## Ru2CoNiAl2 (space group P2/m)
LDA results
density of states within about 0.4 eV of the Fermi level: 0.937 states/eV per atom
largest spin moment on one atom: 0.000 μB

## B2 AlIr (space group Pm-3m), V(Al)^0, 32 atoms per supercell
optB88-vdW results
remark: doubtful
density of states within about 0.4 eV of the Fermi level: 0.136 states/eV per atom

## Nb3CN2 (space group Amm2), substitutional vanadium impurity at the niobium site (next to 6 N), with 6.67% vanadium
GGA-PBE results
remark: doubtful: the average over energy may be far from the value at the Fermi level itself, and can even change the other way
density of states within about 0.4 eV of the Fermi level: 0.431 states/eV per atom

## PtCuAl3 (space group P3m1), under +2% of biaxial strain in the (0001) plane
GGA-PBE results
density of states within about 0.4 eV of the Fermi level: 0.244 states/eV per atom

## C15 Ni2Hf, Zr(Hf), 1/8 substitution
optB86b-vdW results
density of states within about 0.4 eV of the Fermi level: 0.792 states/eV per atom

## ordered Sn0.5Si4.5C (space group Cm), V(C)^0 (next to 4 Si), 36 atoms per supercell
GGA-PBEsol results
density of states within about 0.4 eV of the Fermi level: 0.164 states/eV per atom

## AlV4C3 MAX phase, B(C) (site 2 of 2), with 16.7% boron
GGA-PBE results
density of states within about 0.4 eV of the Fermi level: 0.417 states/eV per atom

## TiMo3N2 (space group Imm2)
r2SCAN+rVV10 results
density of states within about 0.4 eV of the Fermi level: 0.437 states/eV per atom

## SnGaPt6 (space group P4/mmm), As(Sn), 1/4 substitution
optB88-vdW results
density of states within about 0.4 eV of the Fermi level: 0.442 states/eV per atom

## Ni3Hf (space group P6_3/mmc)
GGA-PBEsol results
density of states within about 0.4 eV of the Fermi level: 0.385 states/eV per atom

## CuPtTeS (space group I-4m2)
r²SCAN results
density of states within about 0.4 eV of the Fermi level: 0.503 states/eV per atom

## Ti8Si7Ge (space group C2/m), neutral Si vacancy (site 1 of 5), 32-atom cell
GGA-PBEsol results
density of states within about 0.4 eV of the Fermi level: 0.678 states/eV per atom